First-principles data

Formula & Case & Method & Remark & ¹⁷O quadrupole coupling C_Q (eQV_zz/h) [MHz] \\
\hline
amorphous InGaZnO4 (cooled at 270 K/ps) & O atom (bonded to 3 Ga at 1.85 to 1.99 Å), defect-free, quenched sample 6 & HSE06 on r²SCAN geometries & such values missed their lab check; a learned potential made the glass & 3.98 \\